{"formula": "Al₅P₃AsSb", "sg": "R3m", "case": "(112̄0) surface, 8.0-Å-thick slab", "xc": "r2SCAN+rVV10", "remark": "doubtful: it includes the strain energy of another functional's geometry", "surface energy [J/m2]": 0.90}
{"formula": "Zr₄NbGa₃", "sg": "I4/mcm", "case": "(101) surface, 9.4-Å-thick slab", "xc": "HSE06", "remark": "doubtful: it includes the strain energy of another functional's geometry", "surface energy [J/m2]": 1.93}
{"formula": "CaPd₂Sb", "sg": "Pnma", "case": "(001) surface, 9.1-Å-thick slab", "xc": "PET-OMat-S (machine-learned potential)", "surface energy [J/m2]": 0.83}
{"formula": "LaPd₂Sn₂", "sg": "C2/m", "case": "(100) surface, 8.4-Å-thick slab", "xc": "vdW-DF-C09", "surface energy [J/m2]": 1.33}
{"formula": "Zn3SeTe2", "sg": "Cc", "case": "(010) surface, 6.3 Å film", "xc": "HSE06", "surface energy [J/m2]": 0.33}
{"formula": "InAl3PAs3", "sg": "R3m", "case": "(11-20) surface, 10.1 Å film", "xc": "r2SCAN", "surface energy [J/m2]": 0.81}
{"formula": "CsInBr₃", "sg": "P1̄", "case": "(001) surface, 8.7-Å-thick slab", "xc": "r2SCAN", "surface energy [J/m2]": 0.09}
{"formula": "AgCrTe₂", "sg": "R3̄m", "case": "(101̄0) surface, 5.7-Å-thick slab", "xc": "HSE06", "remark": "doubtful: it includes the strain energy of another functional's geometry", "surface energy [J/m2]": 0.47}
{"formula": "ZrNiCuSi₂", "sg": "I4̄m2", "case": "(100) surface, 7.4-Å-thick slab", "xc": "HSE06", "remark": "doubtful: it includes the strain energy of another functional's geometry", "surface energy [J/m2]": 2.32}
{"formula": "Al₄N₂PAs", "sg": "P3m1", "case": "(112̄0) surface, 7.0-Å-thick slab", "xc": "SevenNet-l3i5 (machine-learned potential)", "surface energy [J/m2]": 0.20}
{"formula": "CuAu₅Sn₄", "sg": "I4", "case": "(110) surface, 17.8-Å-thick slab", "xc": "HSE06", "remark": "doubtful: it includes the strain energy of another functional's geometry", "surface energy [J/m2]": 0.48}
{"formula": "Bi₂SO₆", "sg": "C2/c", "case": "(001) surface, 3.9-Å-thick slab", "xc": "HISS", "remark": "doubtful: it includes the strain energy of another functional's geometry", "surface energy [J/m2]": 0.27}
{"formula": "anti-CdCl2-type Cs₂O", "case": "(112̄0) surface, 10.3-Å-thick slab", "xc": "r2SCAN", "surface energy [J/m2]": 0.24}
{"formula": "Zn₂GaNO₂", "sg": "Cmc2₁", "case": "(100) surface, 4.8-Å-thick slab", "xc": "PBEsol", "surface energy [J/m2]": 0.93}
{"formula": "MgFe2", "sg": "P63/mmc", "case": "(10-10) surface, 8.3 Å film", "xc": "EAM (force field)", "surface energy [J/m2]": 0.91}
{"formula": "Cs₃VO₂S₂", "sg": "Imm2", "case": "(100) surface, 9.8-Å-thick slab", "xc": "HSE06", "remark": "doubtful: it includes the strain energy of another functional's geometry", "surface energy [J/m2]": 0.13}
{"formula": "Au₂AgZn", "sg": "P4/mmm", "case": "(110) surface, 8.3-Å-thick slab", "xc": "PBEsol", "surface energy [J/m2]": 1.10}
{"formula": "BaAu₃Si", "sg": "R3m", "case": "(112̄0) surface, 16.9-Å-thick slab", "xc": "r2SCAN", "remark": "doubtful: the cells may differ in a second way, such as a distortion that only some of them made, so their differences needn't come from the stated change", "surface energy [J/m2]": 0.81}
{"formula": "ZrSi₂", "sg": "Cmcm", "case": "(100) surface, 9.2-Å-thick slab", "xc": "HSE12s", "remark": "doubtful: it includes the strain energy of another functional's geometry", "surface energy [J/m2]": 2.13}
{"formula": "RbLiZnO₂", "sg": "I4̄m2", "case": "(100) surface, 7.0-Å-thick slab", "xc": "PBEsol", "surface energy [J/m2]": 0.68}
{"formula": "Ta₃NbMo₂", "sg": "P4/mmm", "case": "(110) surface, 6.8-Å-thick slab", "xc": "SG4", "remark": "doubtful: it includes the strain energy of another functional's geometry", "surface energy [J/m2]": 2.94}
{"formula": "Y₂Au₂Pb", "sg": "P4₂/mnm", "case": "(100) surface, 11.9-Å-thick slab", "xc": "r2SCAN", "surface energy [J/m2]": 1.19}
{"formula": "MnFe2CoNi2", "sg": "P4/mmm", "case": "(110) surface, 3.4 Å film", "xc": "MEAM (force field)", "surface energy [J/m2]": 1.95}
{"formula": "Ta₂Co", "sg": "I4/mcm", "case": "(100) surface, 6.1-Å-thick slab", "xc": "EAM (force field)", "surface energy [J/m2]": 2.44}
{"formula": "Ti₂TaNb₃", "sg": "P1̄", "case": "(010) surface, 16.0-Å-thick slab", "xc": "PET-OMAD-S (machine-learned potential)", "surface energy [J/m2]": 2.16}
{"formula": "W2Mo2Co", "sg": "Cm", "case": "(010) surface, 7.8 Å film", "xc": "EAM (force field)", "surface energy [J/m2]": 2.66}
{"formula": "Cu₂NiO₃", "sg": "Pmmn", "case": "(010) surface, 18.7-Å-thick slab", "xc": "PBEsol", "remark": "not the ground state", "surface energy [J/m2]": 1.03}
{"formula": "LiAuH₂", "sg": "R3̄m", "case": "(112̄0) surface, 11.0-Å-thick slab", "xc": "PET-OMat-S (machine-learned potential)", "surface energy [J/m2]": 0.26}
{"formula": "MgVO₃", "sg": "Cmcm", "case": "(010) surface, 10.1-Å-thick slab", "xc": "PBEsol", "surface energy [J/m2]": 0.81}
{"formula": "Ta6Zn7", "sg": "R-3m", "case": "(10-11) surface, 12.8 Å film", "xc": "MACE-MPA-0 (machine-learned potential)", "surface energy [J/m2]": 2.07}
{"formula": "Co5Pt2", "sg": "C2/m", "case": "(001) surface, 17.1 Å film", "xc": "N12", "remark": "doubtful: it includes the strain energy of another functional's geometry", "surface energy [J/m2]": 2.42}
{"formula": "V2WSi2", "sg": "P4/mbm", "case": "(100) surface, 19.3 Å film", "xc": "PET-OMAD-S (machine-learned potential)", "surface energy [J/m2]": 2.60}